Calculated properties

Crystal  Symmetry  Case  Functional  Result
CoPt2Al4  R-3m  -1.2% biaxial strain in the (0001) plane  MACE-MPA-0 (machine-learned potential)  strain energy per atom 4.082 meV/atom; mean in-plane stress σ∥ (positive = tensile) -3.693 GPa
AlNbO4  I-4m2, tetragonal  +2% biaxial strain in the (001) plane  DFT (r2SCAN)  strain energy per atom 9.419 meV/atom; mean in-plane stress σ∥ (positive = tensile) 6.728 GPa
AgAuS  P21/m, monoclinic  +2% biaxial strain in the (100) plane  r²SCAN+D3(BJ)  strain energy per atom 3.244 meV/atom; mean in-plane stress σ∥ (positive = tensile) 1.129 GPa
W2SnS3Se3  Cm, monoclinic  +1.6% biaxial strain in the (001) plane, other dimensions held  PET-OMat-S+D3(BJ) (machine-learned potential)  strain energy per atom 5.080 meV/atom; mean in-plane stress σ∥ (positive = tensile) 2.343 GPa
GeSi7  P-4m2, tetragonal  +3% biaxial strain in the (001) plane  DFT (LDA)  strain energy per atom 17.56 meV/atom; mean in-plane stress σ∥ (positive = tensile) 4.414 GPa
tetragonal scheelite LuNbO4  -  +1% biaxial strain in the (001) plane, other dimensions held  PET-MAD-S 1.6 (machine-learned potential)  strain energy per atom 2.764 meV/atom; mean in-plane stress σ∥ (positive = tensile) 3.645 GPa
InGaY2N4  R3m  +1.2% uniaxial strain along [11-20]  PET-OMAD-S+D3(BJ) (machine-learned potential)  strain energy per atom 0.880 meV/atom; longitudinal stress in uniaxial tension (+) or compression (−) 1.489 GPa
Ag2Ga2SSe3  C2  -0.8% biaxial strain in the (001) plane  SevenNet-0 (machine-learned potential)  strain energy per atom 0.612 meV/atom; mean in-plane stress σ∥ (positive = tensile) -0.475 GPa